beta-Si3N4 [P63/m], Al on Si's site next to Ti on Si's site, charge -1, atom: N with 1 Si at 1.69 Å, 1 Al at 1.83 Å and 1 Ti at 1.83 Å, 1.8 Å from the defect
functional: r²SCAN ΔSCF
remark: such values missed their lab check
N 1s binding energy shift with respect to the corresponding site in the pristine bulk: -1.67 eV
N 1s core-level binding energy shift relative to the average over N sites in the perfect crystal: -1.57 eV
initial-state N 1s binding-energy shift with respect to the corresponding site in the pristine crystal: -1.23 eV
final-state contribution to the N 1s core-level shift relative to the same site in the perfect crystal: -0.44 eV